crystal, space group, case, functional, result
PdNi3Ge2Si2, Pm, at 2.5 GPa, GGA-PBEsol, longest distance from Pd to its first shell of neighbours 2.889 Å; change in volume -1.397 %
In3AlP2Sb2, Amm2, on the lattice of Ga3AlP2Sb2, GGA-PBE, mean distance to the nearest neighbour 2.457 Å; mean distance from the In site to its 4 nearest neighbours 2.577 Å